First-principles data

We ran r2SCAN meta-GGA on the (10-17) facet of TbAlCH (R-3m) and found that its workfunction is 2.06 eV.
When the (010) facet of beta-tungsten diphosphide is calculated with DFT (PBE), the workfunction is 4.91 eV.